Calculated properties

According to GW (G0W0 from r2SCAN), Ba1 O9 Sn2 Sr2 Ti1 in P3m1 has a computed smallest direct gap of 5.237 eV. According to DD-r2SCANH+SOC, Ca1 Li1 Lu1 S3 in C2/m has a computed smallest direct gap of 3.368 eV. According to MS2, Al2 As1 B1 P2 in I4̄m2 (-0.8% biaxial strain parallel to (001)) has a computed smallest direct gap of 1.358 eV. According to DFT-HSE06, Ac1 Na1 Se1 Te1 in R3m has a computed smallest direct gap of 3.242 eV. At the DFT-HSE06 level, O8 Pb2 Si1 Sn1 in C2/m (lattice fixed to that of SnGe₂SiO₈) shows a computed smallest direct gap of 3.834 eV. At the DD-RSH-CAM level, CsRbLi4Br6 in C2/m (on the lattice of CsRbLi4Cl6) shows a computed smallest direct gap of 7.510 eV. Measurements on unstrained BeSe (zincblende, F-43m) find a smallest direct gap of 5.5 eV (direct gap at zone centre). According to PBEsol0, BeSe in P42/mnm (+2% uniaxial strain along [001], other dimensions held) has a computed smallest direct gap of 4.689 eV, an energy relative to the unstrained cell of 3.309 meV/atom and a uniaxial stress, positive in tension of 3.192 GPa. According to HSE06+D3(BJ), La2SeF2Cl2 in R-3m (+2.4% uniaxial strain along [1-100], other dimensions held) has a computed smallest direct gap of 3.707 eV, an energy relative to the unstrained cell of 5.175 meV/atom and a uniaxial stress, positive in tension of 3.069 GPa. At the sX-LDA level, Hg1 Rb2 Se2 in I4/mmm (lattice fixed to that of K₂HgSe₂) shows a computed smallest direct gap of 2.055 eV. At the DFT-HSE06 level, C1 Ga4 O4 in I4̄ shows a computed smallest direct gap of 3.534 eV. According to DFT-HSE06, B1 Ba1 N3 Sr2 in P4/mmm has a computed smallest direct gap of 1.002 eV. At the HSE06+D3(BJ) level, S1 Se5 Sn1 Ti2 in P3m1 (lattice fixed to that of Hf₂SnSSe₅) shows a computed smallest direct gap of 0.706 eV. According to DFT (LDA), Cd1 Cl1 I1 in P3m1 has a computed smallest direct gap of 1.746 eV. At the DFT-HSE06 level, Al1 B2 Ga1 N4 in Cm (-1.6% biaxial strain parallel to (100)) shows a computed smallest direct gap of 5.442 eV. According to DFT-HSE06, Cs1 Na2 Rb1 Se2 in P4mm has a computed smallest direct gap of 2.993 eV and a hole mass (harmonic mean over directions) of 1.123 m_e. At the DFT-HSE06 level, Cs2Ga2As2O in C2/m (+6.75% shear strain between [100] and [010]) shows a computed smallest direct gap of 1.706 eV, an energy relative to the unstrained cell of 8.931 meV/atom and a shear stress of 1.564 GPa.